DFT results

compound	symmetry	case	theory	remark	result
layer of surface-bound CH$_3$O on (010)-oriented NiSi with nickel–silicon termination (unit cell with b < a < c)	-	in-plane cell area 1.16 nm²	rev-vdW-DF2	the surface itself rearranges; at best metastable in rev-vdW-DF2; may be far too high, as forms that rebuild the surface were set aside	work function Φ at 11.3 nm⁻² 2.84 eV; mean net charge per adsorbate from Bader analysis, coverage 11.3 per nm² -0.80 e; work function Φ at 12.1 nm⁻² 2.73 eV; mean net charge per adsorbate from Bader analysis, coverage 12.1 per nm² -0.82 e
amorphous SiO$_2$ with 4.1 OH/nm²	-	bis(ethylcyclopentadienyl)ruthenium adsorbed on a full inhibitor layer of butanoic acid (bound by nPrCOOH + OH* → C4H7O2* + H2O; 3.4 per nm²), A = 1.45 nm² per cell	transition-state theory on ωB97M-V//r2SCAN+rVV10	not checked against measurements; one patch of a glass that a learned potential made; the slab has a lower form; with estimated vibrations	k$_B$ T² d ln k$_{des}$/dT for molecular desorption at 250 °C 0.88 eV; log10 k$_{des}$ (k$_{des}$ in s⁻¹) for desorption of the intact molecule at 150 °C 7.7; log10 k$_{des}$ (k$_{des}$ in s⁻¹) for desorption of the intact molecule at 250 °C 9.8; log10 k$_{des}$ (k$_{des}$ in s⁻¹) for desorption of the intact molecule at 350 °C 11.1
the reaction CH3CH2CH3* → CH3CH2CH2* + H* on W(110)	-	-	optB88-vdW//rev-vdW-DF2	not checked against measurements	energy change of the surface reaction, each species adsorbed on its own -0.60 eV
cleavage of the Si–Ge bond by HF in water for the SiH$_2$(OH)-Ge(SiH$_3$)$_3$ cluster model of SiGe	-	1 M etchant, 3 more waters treated explicitly, associative channel	ωB97M-V/SMD//B3LYP-D4	this method missed its lab check; the vibrations don't confirm a saddle	electronic energy change from the isolated reactants to transition state 2 (Si-Ge bond dissociation) -19.2 kJ mol⁻¹
gas-phase dissociative ionization e⁻ + InMe2(OH) → InMe(OH) + CH3⁺ + 2 e⁻	-	-	PBE0-D3(BJ)//ωB97X-D3(BJ)	not checked against measurements	reaction threshold energy from thermochemistry at 0 K 12.52 eV
Zn at the Σ5 (310)[001] symmetric tilt grain boundary in fcc Cu	-	substituting for Cu, 4.95 solute atoms per nm²	LAK + Landauer transport	the same calculation in r2SCAN missed its lab check on pure metals' clean boundaries; may not be converged	solute-induced increase in specific grain boundary resistance -0.017 fΩ m²; areal resistance 0.140 fΩ m²; mean electron reflection probability 13.7 %; area-normalized Landauer conductance 0.9853 ×10¹⁵ S/m²
the first transition state in the aqueous cleavage of the Si-H bond of Si(SiH3)(PH2)(OH)-H (a cluster model of silicon with phosphorus) by OH⁻	-	3 further explicit waters, etchant at 1 mol/L, associative path; at this point: Si-O forms and H transfer	ωB97M-V/SMD//B3LYP-D4	-	Si-H Wiberg bond order (bond to the leaving group) 0.85; IAO atomic charge at the Si centre 0.85 e; leaving-hydrogen IAO charge -0.22 e; Si-O WBO (bond being formed) 0.15
Hf(MeCp)2Me(OMe) adsorbed on bare α-MoO3(010)	-	coverage 0.77 per nm², reacted: split into HfC13H17O (on O) and CH3 (on O), 1 Hf-C bond opened	rev-vdW-DF2//r2SCAN+rVV10	not checked against measurements; electrons probably enter the slab's conduction band, so it's sensitive to the cell and method; other products may be lower	reactive adsorption energy E$_{ads}$ vs. gas-phase adsorbate (more negative = stronger binding) -1.73 eV
the reaction SiCl3OC(CH3)(CHC(CH3)(O))* → SiCl2OC(CH3)(CHC(CH3)(O))* + Cl* on Si-terminated MnP-type RhSi(011) (axes b < a < c)	-	-	harmonic transition-state theory on optB88-vdW//rev-vdW-DF2	the same calculation in rev-vdW-DF2 missed its lab check on barriers; a lower, chelated state may have been missed	log10(k$_1$/s⁻¹), forward step, T = 200 °C 3.0; log10(k$_1$/s⁻¹), forward step, T = 300 °C 4.6; log10(k$_1$/s⁻¹), forward step, T = 400 °C 5.8
gaseous GeH3(OSiMe3)	-	name: (trimethylsiloxy)germane	binary-encounter-Bethe (BEB) theory on Hartree-Fock orbitals with an ωB97M-V threshold	not checked against measurements	total electron-impact ionization cross section Q$_{ion}$(10 eV) 0.0104 Å²; total electron-impact ionization cross section Q$_{ion}$(12 eV) 0.323 Å²; total electron-impact ionization cross section Q$_{ion}$(15 eV) 1.60 Å²; total electron-impact ionization cross section Q$_{ion}$(20 eV) 5.63 Å²; total electron-impact ionization cross section Q$_{ion}$(30 eV) 11.5 Å²; total electron-impact ionization cross section Q$_{ion}$(50 eV) 16.2 Å²
amorphous HfO2 with 6.7 OH per nm²	-	reaction O-H* + HfCp2Me2 → O-Hf(C5H5)Me2* + CpH (HfCp2Me2 = bis(cyclopentadienyl)dimethylhafnium) at a full inhibitor layer of aniline (bound by aniline + OH* → C6H6N* + H2O; 4.2 per nm²), 1.19 nm² cell	ωB97M-V//r2SCAN+rVV10	not checked against measurements; from a constrained structure, not a true saddle; one patch of a glass that a learned potential made	energy of the transition state with respect to the separated reactants 5.03 eV; E$_{TS}$ − E$_{IS}$, with the adsorbed state as initial state (IS) 5.84 eV; change in transition-state energy on inhibition, inhibited minus uninhibited, most favourable site on each surface 4.99 eV
a-SiO_x with x = 1.5 (simulation cell: Si$_{44}$O$_{66}$)	-	reaction Si-Si + H2O → Si-OH + H-Si of one molecule with one Si-Si bond, 2 typical bonds, averaged	PBE0-D3(BJ) on r2SCAN+rVV10 geometries	the same calculation in r2SCAN+rVV10 missed its lab check on reaction energies; the glass is a bond-switching model; many such bonds gave no path	energy of reaction from the separated gas molecule and glass, negative when energetically favored -0.32 eV
monoclinic tungsten oxide WO$_3$	P2$_1$/c, monoclinic	carbon interstitial (C$_{\mathrm{i}}$)	r2SCAN meta-GGA	a lower state may be missing	number of unpaired electrons (q = +4) 0.0; number of unpaired electrons (q = +3) 1
charge-compensated Sr-doped tetragonal ZrO$_2$ (P42/nmc) with Sr on 3.12% of cation sites and vacancies on 1.56% of O sites	-	on a (001) polar-phase template at -1% epitaxial strain, in its own energetically favored orientation, one Zr$_{31}$SrO$_{63}$ quasirandom configuration	DFT-LDA	the same calculation in r2SCAN+rVV10 missed its lab check	relative energy with respect to the ferroelectric Pca2_1 film 4.0 meV per formula unit
β-ZrF$_4$(100) with one extra ZrF$_4$ unit	-	added Zr atom (originally bonded to 6 F) carrying 4 hfac (the surface has 4 F fewer), surface area of 1.54 nm² per cell	r2SCAN+rVV10	a state may be metastable; crowded by its periodic images	QTAIM charge of the Zr atom 2.82 e; total ligand charge from Bader analysis -2.69 e; Zr atom outward displacement 1.14 Å; shortest Zr–surface bond length 2.18 Å; remaining surface coordination of the Zr atom, ligands excluded 2
InGaZnO$_4$ (amorphous, low density, 4.75 g/cm³)	-	In atom (bonded to 5 O; 3.44 Å from the defect) at interstitial H (charge -1; as a hydroxyl; nearest metals Ga at 2.5 Å, Zn at 2.7 Å, In at 2.8 Å, In at 3.1 Å and In at 3.1 Å)	LAK on r2SCAN geometries	such values missed their lab check, which had only other elements; a learned potential made the glass; metals trap two of the electrons, and in HSE06 such forms are almost never as stable as charge +1; includes a lasting rearrangement of the glass	¹¹⁵In NMR quadrupolar coupling parameter C_Q 362 MHz
HfO2/SiO2 on Si(001) (model 2)	-	mean line of the regular O atoms inside the amorphous SiO2 on the channel's lower face in a stack	PBEsol ΔSCF on HSE06 geometries	one small model of the interface; includes this model's interface dipole	O 1s core-electron binding energy (CEBE) from the Si VBM, anchored to one measured line 532.34 eV
gaseous InMe3(NH3)	-	name: amminetrimethylindium	ωB97M-V//ωB97X-D3(BJ)	not checked against measurements; the ion is at best metastable; a dipole-bound anion wouldn't show in this basis	adiabatic electron affinity (anion is a weakly bound complex of fragments) -0.23 eV
Sc- and W-codoped o-Hf$_{0.5}$Zr$_{0.5}$O$_2$ (Pca2₁), Sc at 6.25% and W at 3.12% of the cation sublattice	-	at zero stress, single quasirandom Zr$_{15}$Hf$_{14}$Sc$_2$WO$_{64}$ supercell without domain walls, tensor axes: 1 long axis, 3 along P (P = 0 in fluorite)	r2SCAN meta-GGA	not checked against measurements	piezoelectric coefficient d$_{33}$ -1.9 pm/V; piezoelectric coefficient d$_{31}$ -5.5 pm/V; piezoelectric coefficient d$_{32}$ -2.2 pm/V; piezoelectric coefficient d$_{15}$ -4.5 pm/V; piezoelectric coefficient d$_{24}$ 7.3 pm/V; clamped-film piezoelectric coefficient d33,f along c -3.92 pm/V
NH$_2$/NH-terminated β-Si$_3$N$_4$(0001) (6.0 NH$_2$ nm⁻², 6.0 NH nm⁻²)	-	reaction N-H* + InMe3 → N-InMe2* + CH4 (first ligand exchange), A = 1.50 nm² per surface cell	r2SCAN+rVV10	-	In–N distance for the bond formed in the reaction, in the product 2.04 Å
the gas-phase reaction V(NMe2)4 + NH3 → V(NH2)(NMe2)3 + HNMe2	-	-	PBE0-D3(BJ)	not checked against measurements; the barrier from the reactants' complex may be much higher	single-step enthalpy of the transition state relative to separated reactants at 298 K 65.4 kJ mol⁻¹; ΔS‡ (298 K, 1 bar), one step, relative to separated reactants -165 J/(mol K)
diamond cubic Si	Fd-3m	As on Si's site next to Zn on Si's site, charge 0, spin 1/2, about Cs symmetry, nucleus: Si with 4 Si at 2.36 to 2.37 Å, 2.36 Å from the atom with the most spin, mean of 2 alike	r2SCAN on HSE06 geometries	-	site spin magnetisation (Voronoi-cell integration) 0.035 electrons
bare α-Al2O3(0001)	-	surface O atom (bonded to 2 Al, and to Si of the adsorbate; 0.1 Å above the adsorbate-free surface's top heavy atom) beside reacted SiH2Cl2 (split into SiH2 (on O) and 2 × Cl (on Al)), coverage 0.73 per nm²	PBEsol ΔSCF on r2SCAN+rVV10 geometries	its lab check passed, but had no case like this; other products may be lower	O 1s binding energy (referenced to the vacuum level of the adsorbate-free surface, calibrated to one measured line) 536.63 eV; XPS chemical shift of O 1s from the substrate component 1.17 eV
bare Ru(0001)	-	reaction HfCp(NMe2)3 → C11H22HfN3* + H* (by C-H scission; HfCp(NMe2)3 = (cyclopentadienyl)tris(dimethylamido)hafnium) at a full inhibitor layer of pivalic acid (bound by tBuCOOH → C5H9O2* + ½ H2; 3.8 per nm²), less one molecule per cell,, 1.57 nm² cell, gas at 10 Pa	transition-state theory on optB88-vdW//r2SCAN+rVV10	not checked against measurements; an unconfirmed saddle; assumes that the H is carried off; the inhibitors move aside, over an unknown barrier; with estimated vibrations	log10 of the site-normalised net rate (s⁻¹) at 150 °C, parallel reactions not considered -8.9; log10 of the site-normalised net rate (s⁻¹) at 250 °C, parallel reactions not considered -8.5; log10 of the site-normalised net rate (s⁻¹) at 350 °C, parallel reactions not considered -8.2
clean Pt(111)	-	trichloro(cyclopentadienyl)hafnium adsorbed, A = 1.07 nm² per cell	transition-state theory on rev-vdW-DF2//r2SCAN+rVV10	this method missed its lab check on desorption; its electronic state is in doubt	k$_B$ T² d ln k$_{des}$/dT for molecular desorption at 250 °C 1.38 eV; log10 k$_{des}$ (k$_{des}$ in s⁻¹) for desorption of the intact molecule at 150 °C 2.2; log10 k$_{des}$ (k$_{des}$ in s⁻¹) for desorption of the intact molecule at 250 °C 5.3; log10 k$_{des}$ (k$_{des}$ in s⁻¹) for desorption of the intact molecule at 350 °C 7.4; log10 k$_{des}$ (k$_{des}$ in s⁻¹) for desorption of the intact molecule at 450 °C 8.9
Co on Pd's site in free-standing monolayer PdSe2 (pentagonal)	-	-	dielectric-dependent range-separated hybrid r2SCAN	such values missed their lab check	transition level ε(1+/0) measured from the VBM 0.21 eV; transition level ε(1+/0) measured down from the CBM 2.60 eV; CTL (+1/0) w.r.t. vacuum -6.09 eV; transition level ε(0/1-) measured from the VBM 2.54 eV; transition level ε(0/1-) measured down from the CBM 0.27 eV; CTL (0/-1) w.r.t. vacuum -3.76 eV
amorphous InZnO_x (In/Zn = 1/3)	-	O atom (bonded to 1 In and 3 Zn at 1.95 to 2.22 Å), melt-quench model no. 1, without defects	r2SCAN with semicore states	such values missed their lab check; a learned potential made the glass	¹⁷O quadrupole coupling C_Q (eQV_zz/h) 1.90 MHz
the reaction SiBr2I* → SiBrI* + Br* on Si-terminated HfSi(210) (axes b < c < a)	-	-	rev-vdW-DF2	this method missed its lab check	reaction barrier measured from the adsorbed reactant 0.07 eV
a Ge dangling bond (backed by three Si) near the interface of SiO2 on relaxed Si0.75Ge0.25(001)	-	0.5 Å into the Si0.75Ge0.25 from interface 2, total charge +1, reaction: Ge-H + H in a bond of the channel → bare Ge + H2	HSE06 hybrid DFT	one path at one site in one model; this method missed its lab check	activated-complex energy relative to an isolated uncharged dangling bond, H$_2$ in vacuum and a hole at the Si$_{0.75}$Ge$_{0.25}$ valence-band top 1.00 eV; E$_{final}$ − [E(isolated DB⁰) + E(H$_2$, gas) + E(h⁺ at Si$_{0.75}$Ge$_{0.25}$ VBM)] 0.21 eV
amorphous gallium zinc oxide (1:1 Ga:Zn) with one O replaced by N	-	O site originally coordinated by Ga (1.83 Å) and three Zn (1.97, 2.07 and 2.31 Å)	DD-PBE0	a learned potential made the glass; not checked against measurements, and a related check on crystals missed; one site in one model	O vacancy filling energy relative to ½N$_2$ (q = 0 empty, q = -1 filled, E$_F$ at the CBM, negative if exothermic) -0.80 eV; O vacancy filling energy relative to ½N$_2$ (q = +2 empty, q = -1 filled, E$_F$ at the CBM, negative if exothermic) -3.75 eV
M-phase (P21/c) ZrO$_2$ (110) film with 8 layers of metal ions and vacuum on both sides	-	3 O removed per 39 Å² of each surface, with 2 F added in place of each	r2SCAN+rVV10	not checked against measurements	mean bond length of F bound to 3 cations (inside the film) 2.21 Å; mean Bader charge of F bound to 3 cations (inside the film) -0.79 e
subsurface F interstitial at the Si-terminated Mo$_3$Si(110) surface	-	energetically most favourable site 2.15–4.3 Å into the slab, at 1.5 F atoms per square nanometre	rev-vdW-DF2	-	smallest of the three fluorine vibration frequencies in the rigid-lattice approximation 333 cm⁻¹; frequency ν of the second stiffest of the three localized F modes with the host held fixed 369 cm⁻¹; ν$_{max}$(F) (highest of 3 modes, fixed host) 494 cm⁻¹